Calculations on the electron-induced dipolar dissociation of gaseous W(O)H into H⁻ and WO⁺ with ωB97M-V//ωB97X-D3(BJ) (remark: not checked against measurements) yield an E<sub>th</sub> (thermochemical, 0 K) of 9.98 eV.

With r2SCAN-D4//ωB97X-D3(BJ), we obtain for the gas-phase dissociative ionization e⁻ + GaMe2(dmp) → GaMe(dmp)⁺ + CH3 + 2 e⁻ (dmp: 3-dimethylaminopropyl) (remark: not checked against measurements) an E<sub>th</sub> (thermochemical, 0 K) of 7.83 eV.

Calculations on the gas-phase dissociative electron attachment e⁻ + Zn(OH)(Me-amd) → Zn(Me-amd) + OH⁻ (Me-amd: N,N'-dimethylacetamidinato) with B2GP-PLYP-D3(BJ)//ωB97X-D3(BJ) (remark: not checked against measurements) yield an E<sub>th</sub> (thermochemical, 0 K) of 2.51 eV.

With B2GP-PLYP-D3(BJ)//ωB97X-D3(BJ), we obtain for dissociative electron attachment to gas-phase CoOI<sub>2</sub> yielding I⁻ and CoOI (remark: not checked against measurements; a ground state's spin is unsure) an E<sub>th</sub> (thermochemical, 0 K) of -2.23 eV.